DFT results

When BiInO3 (space group Pna21) (+2.25% biaxial strain in the (100) plane, other dimensions held) is calculated with GGA-PBEsol, the 50th-percentile optical transition energy is 5.548 eV, the strain energy is 7.659 meV/atom and the average in-plane normal stress (+ tensile, − compressive) is 4.085 GPa.
When PtZr₂S₆ (space group P3̄1m) is calculated with rev-vdW-DF2, the 50th-percentile optical transition energy is 2.947 eV.